Computed values

Calculations on an O atom (bonded to 2 Ga and 1 Zn at 1.80 to 1.99 Å) in amorphous Ga-Zn oxide (Ga:Zn = 2:1) (defect-free, quenched sample 5) with r²SCAN (remark: such values missed their lab check; a learned potential made the glass) yield a C_Q (e²qQ/h) of ¹⁷O of 5.28 MHz and an electric-field-gradient (EFG) asymmetry η of 0.67.

With r²SCAN, we obtain for an O atom (bonded to 2 In and 2 Ga at 1.98 to 2.19 Å) in indium gallium oxide (amorphous, 2 In per 1 Ga) (defect-free quenched configuration #4) (remark: such values missed their lab check; a learned potential made the glass) a C_Q (e²qQ/h) of ¹⁷O of 1.71 MHz and an electric-field-gradient (EFG) asymmetry η of 0.59.

With HSE06 on r²SCAN geometries, we obtain for an O atom (bonded to 3 In and 1 Zn; to 3 In without the defect; 3.10 Å from the defect) at an O vacancy holding one H (charge -1; as H on metal; the missing O was bonded to 4 In; nearest metals In at 2.1 Å, In at 2.1 Å, In at 2.5 Å, In at 2.6 Å and In at 2.8 Å) in amorphous In-Ga-Zn oxide (In:Ga:Zn = 3:1:1) (remark: such values missed their lab check; a learned potential made the glass; it may ionize in a larger cell; metals trap two of the electrons, and in HSE06 such forms are almost never as stable as charge +1) a C_Q (e²qQ/h) of ¹⁷O of 4.65 MHz.

With HSE06 on r²SCAN geometries, we obtain for an O atom (bonded to 2 Ga at 1.83 Å) in indium gallium oxide (amorphous, 1 In per 2 Ga) (defect-free quenched configuration #7) (remark: such values missed their lab check; a learned potential made the glass) a C_Q (e²qQ/h) of ¹⁷O of 4.92 MHz.

With HSE06 on r²SCAN geometries, we obtain for an O atom (bonded to 3 In and 1 Zn at 2.07 to 2.14 Å) in indium zinc oxide (amorphous, 2 In per 1 Zn) (defect-free quenched configuration #6) (remark: such values missed their lab check; a learned potential made the glass) a C_Q (e²qQ/h) of ¹⁷O of 3.43 MHz.

With LAK on r²SCAN geometries, we obtain for an O atom (bonded to 2 Ga and 1 Zn; 2.65 Å from the defect) at interstitial H (charge +1; as a hydroxyl; nearest metals Ga at 2.4 Å, In at 2.5 Å, Zn at 2.6 Å, Zn at 2.7 Å and In at 3.2 Å) in amorphous In-Ga-Zn-O (In:Ga:Zn = 2:1:3) (remark: such values missed their lab check; a learned potential made the glass; includes a lasting rearrangement of the glass) a C_Q (e²qQ/h) of ¹⁷O of 3.64 MHz.

With r²SCAN, we obtain for an O atom (bonded to 3 Ga; 3.73 Å from the defect) at an O vacancy holding one H (charge -1; as H on metal; the missing O was bonded to 1 In, 1 Ga and 1 Zn; nearest metals Zn at 2.2 Å, Ga at 2.2 Å, In at 2.5 Å, Ga at 2.8 Å and Zn at 3.1 Å) in amorphous In-Ga-Zn-O (In:Ga:Zn = 1:4:1) (remark: such values missed their lab check; a learned potential made the glass; it may ionize in a larger cell; metals trap two of the electrons, and in HSE06 such forms are almost never as stable as charge +1) a C_Q (e²qQ/h) of ¹⁷O of 4.27 MHz and an electric-field-gradient (EFG) asymmetry η of 0.63.

With r²SCAN, we obtain for an O atom (bonded to 3 Ga; 2.66 Å from the defect) at an O vacancy (charge +2; the missing O was bonded to 1 In and 2 Ga; nearest metals In at 2.4 Å, Ga at 2.9 Å, In at 3.3 Å, Ga at 3.4 Å and Ga at 3.5 Å) in amorphous In-Ga oxide (In:Ga = 1:1) (remark: such values missed their lab check; a learned potential made the glass; includes a lasting rearrangement of the glass) a C_Q (e²qQ/h) of ¹⁷O of 4.85 MHz and an electric-field-gradient (EFG) asymmetry η of 0.46.

With LAK on r²SCAN geometries, we obtain for an O atom (bonded to 4 Zn; 3.74 Å from the defect) at an O vacancy with one H 2.1 Å away (charge -1; as H on metal; the missing O was bonded to 2 In and 2 Zn; the metals nearest to the vacant site are Zn at 1.7 Å, In at 2.0 Å, Zn at 2.3 Å, In at 2.6 Å and Zn at 2.6 Å) in indium zinc oxide (amorphous, 1 In per 3 Zn) (remark: such values missed their lab check; a learned potential made the glass; it may ionize in a larger cell; metals trap two of the electrons, and in HSE06 such forms are almost never as stable as charge +1) a C_Q (e²qQ/h) of ¹⁷O of 2.84 MHz.

With LAK on r²SCAN geometries, we obtain for an O atom (bonded to 3 Ga; 3.91 Å from the defect) at an O vacancy (charge +2; the missing O was bonded to 1 Ga and 3 Zn; nearest metals Ga at 2.2 Å, Zn at 2.7 Å, Zn at 2.8 Å, Zn at 2.8 Å and Zn at 3.1 Å) in amorphous Ga-Zn oxide (Ga:Zn = 1:1) (remark: such values missed their lab check; a learned potential made the glass; includes a lasting rearrangement of the glass) a C_Q (e²qQ/h) of ¹⁷O of 4.96 MHz.

Calculations on an O atom (bonded to 2 In and 2 Ga; 3.29 Å from the defect) at an O vacancy holding one H (charge -1; as H on metal; the missing O was bonded to 1 In, 1 Ga and 2 Zn; nearest metals Ga at 1.7 Å, Zn at 1.9 Å, In at 2.1 Å, Zn at 2.2 Å and Zn at 3.4 Å) in a-InGaZnO4 (cooling rate 270 K/ps) with HSE06 on r²SCAN geometries (remark: such values missed their lab check; a learned potential made the glass; metals trap two of the electrons, and in HSE06 such forms are almost never as stable as charge +1) yield a C_Q (e²qQ/h) of ¹⁷O of 2.63 MHz.

With LAK on r²SCAN geometries, we obtain for an O atom (bonded to 1 In and 2 Ga; 3.50 Å from the defect) at interstitial H (charge -1; as H on metal; nearest metals Ga at 1.5 Å, Ga at 3.0 Å, Ga at 3.0 Å, Ga at 3.2 Å and Ga at 3.3 Å) in indium gallium oxide (amorphous, 1 In per 5 Ga) (remark: such values missed their lab check; a learned potential made the glass; usually not the lowest form at this charge) a C_Q (e²qQ/h) of ¹⁷O of 5.62 MHz.

Calculations on an O atom (bonded to 3 Ga; to 2 Ga and 1 Zn without the defect; 2.64 Å from the defect) at an O vacancy holding one H (charge -1; as H on metal; the missing O was bonded to 3 Ga and 1 Zn; nearest metals Ga at 1.6 Å, Ga at 1.7 Å, Ga at 2.3 Å, Zn at 2.6 Å and Ga at 3.4 Å) in amorphous Ga-Zn oxide (Ga:Zn = 5:1) with LAK on r²SCAN geometries (remark: such values missed their lab check; a learned potential made the glass; metals trap two of the electrons) yield a C_Q (e²qQ/h) of ¹⁷O of 5.10 MHz.

Calculations on an O atom (bonded to 3 In and 1 Ga at 2.02 to 2.25 Å) in amorphous In-Ga-Zn oxide (In:Ga:Zn = 3:2:1) (defect-free, quenched sample 4) with r²SCAN (remark: such values missed their lab check; a learned potential made the glass) yield a C_Q (e²qQ/h) of ¹⁷O of -2.31 MHz and an electric-field-gradient (EFG) asymmetry η of 0.38.

Calculations on an O atom (bonded to 2 In and 2 Zn; 2.69 Å from the defect) at an O vacancy (charge +2; the missing O was bonded to 1 In and 3 Zn; nearest metals Zn at 2.3 Å, In at 2.4 Å, Zn at 2.8 Å, Zn at 2.9 Å and Zn at 3.0 Å) in amorphous In-Zn oxide (In:Zn = 1:2) with r²SCAN (remark: such values missed their lab check; a learned potential made the glass) yield a C_Q (e²qQ/h) of ¹⁷O of -2.73 MHz and an electric-field-gradient (EFG) asymmetry η of 0.47.

Calculations on an O atom (bonded to 1 In and 2 Ga at 1.84 to 2.20 Å) in amorphous In-Ga-Zn-O (In:Ga:Zn = 2:3:1) (defect-free quenched configuration #7) with HSE06 on r²SCAN geometries (remark: such values missed their lab check; a learned potential made the glass) yield a C_Q (e²qQ/h) of ¹⁷O of 4.75 MHz.

With LAK on r²SCAN geometries, we obtain for an O atom (bonded to 1 In, 1 Ga and 2 Zn; 3.25 Å from the defect) at an O vacancy (charge +2; the missing O was bonded to 1 In, 1 Ga and 2 Zn; nearest metals Zn at 2.1 Å, Zn at 2.3 Å, Ga at 2.3 Å, In at 2.6 Å and Ga at 2.9 Å) in amorphous In-Ga-Zn-O (In:Ga:Zn = 1:1:4) (remark: such values missed their lab check; a learned potential made the glass) a C_Q (e²qQ/h) of ¹⁷O of 0.44 MHz.

Calculations on an O atom (bonded to 2 In and 1 Zn; 3.59 Å from the defect) at an O vacancy holding two H (charge +2; as one H on metal and a hydroxyl; the missing O was bonded to 2 In and 2 Zn; nearest metals In at 1.9 Å, Zn at 2.1 Å, Zn at 2.2 Å, In at 2.6 Å and Zn at 3.7 Å) in amorphous In-Ga-Zn oxide (In:Ga:Zn = 5:1:3) with LAK on r²SCAN geometries (remark: such values missed their lab check; a learned potential made the glass) yield a C_Q (e²qQ/h) of ¹⁷O of 4.34 MHz.

With HSE06 on r²SCAN geometries, we obtain for an O atom (bonded to 4 In; 3.40 Å from the defect) at two interstitial H from a split H2 (charge 0; as one H on metal and a hydroxyl; the metals nearest to either H are In at 1.8 Å, Zn at 2.3 Å, In at 2.6 Å, In at 2.8 Å and In at 3.2 Å) in indium zinc oxide (amorphous, 5 In per 1 Zn) (remark: such values missed their lab check; a learned potential made the glass) a C_Q (e²qQ/h) of ¹⁷O of 2.60 MHz.

With r²SCAN, we obtain for an O atom (bonded to 4 Zn; 2.99 Å from the defect) at an O vacancy (charge 0; the missing O was bonded to 1 In and 3 Zn; nearest metals Zn at 1.5 Å, Zn at 2.0 Å, Zn at 2.4 Å, In at 2.5 Å and Zn at 3.1 Å) in indium zinc oxide (amorphous, 1 In per 5 Zn) (remark: such values missed their lab check; a learned potential made the glass) a C_Q (e²qQ/h) of ¹⁷O of 1.35 MHz and an electric-field-gradient (EFG) asymmetry η of 0.82.

With LAK on r²SCAN geometries, we obtain for an O atom (bonded to 1 In and 2 Ga; 2.58 Å from the defect) at an O vacancy with one H 2.3 Å away (charge -1; as H on metal; the missing O was bonded to 1 In, 2 Ga and 1 Zn; the metals nearest to the vacant site are Ga at 1.6 Å, In at 1.7 Å, Ga at 2.5 Å, Zn at 2.6 Å and In at 3.7 Å) in amorphous In-Ga-Zn oxide (In:Ga:Zn = 1:2:1) (remark: such values missed their lab check; a learned potential made the glass; metals trap two of the electrons, and in HSE06 such forms are almost never as stable as charge +1) a C_Q (e²qQ/h) of ¹⁷O of 5.28 MHz.